Computed values

1. clean (100)-oriented aluminum surface, one impact of a neutral 50 eV Ar atom, incident perpendicular to a 0 K slab, targeted 0.1 Å from the uppermost Al atom, undeflected path passing 0.10 Å from a top Al atom and 1.90 Å from one 2.1 Å below the top: r2SCAN molecular dynamics (remark: the slab is thin for this impact; one trajectory, not a mean) Ar projectile depth at deepest penetration (from the topmost host atom, positive downward) 0.27 Å